Simulation summary

Q: What does LAK on r2SCAN geometries give for a Ga atom (neighbours O at 1.80, 1.83, 1.83 and 1.89 Å; nearest metal Zn at 2.90 Å; 4.4 Å from the defect) at an O vacancy holding two H (charge +1; as H2; the missing O was bonded to 1 In, 1 Ga and 1 Zn; nearest metals In at 2.1 Å, Zn at 2.4 Å, Zn at 2.9 Å, Ga at 3.0 Å and Ga at 3.2 Å) in non-crystalline InGaZnO$_{4}$ formed by cooling at 3 kelvin per picosecond (remark: not checked against measurements; a learned potential made the glass; it may ionize in a larger cell; the isotropic part lacks core polarization; this form is never the stable one in HSE06)?
A: The ⁶⁹Ga Fermi-contact hyperfine constant is 114 MHz, the ⁶⁹Ga principal hyperfine coupling (smallest in magnitude) is 109 MHz, the principal ⁶⁹Ga hyperfine coupling constant of intermediate magnitude is 109 MHz and the ⁶⁹Ga hyperfine tensor eigenvalue of greatest magnitude is 123 MHz.

Q: What does HSE06 on r2SCAN geometries give for a Ga atom (neighbours O at 1.89, 1.99, 2.01 and 2.02 Å; nearest metal Ga at 3.10 Å; 2.43 Å from the defect) with the most spin in its sphere at an O vacancy holding two H (charge +1; as one H on metal and a hydroxyl; the missing O was bonded to 3 Ga; nearest metals Ga at 1.9 Å, Ga at 1.9 Å, Ga at 2.5 Å, Ga at 3.3 Å and Ga at 3.5 Å) in amorphous Ga$_{2}$O$_{3}$ (remark: not checked against measurements; a learned potential made the glass; this method's Ga and In couplings were 30 to 70% too small in two measured radicals; the isotropic part lacks core polarization; this form is never the stable one in HSE06)?
A: The ⁶⁹Ga Fermi-contact hyperfine constant is 3988 MHz, the ⁶⁹Ga principal hyperfine coupling (smallest in magnitude) is 3927 MHz, the principal ⁶⁹Ga hyperfine coupling constant of intermediate magnitude is 3930 MHz and the ⁶⁹Ga hyperfine tensor eigenvalue of greatest magnitude is 4107 MHz.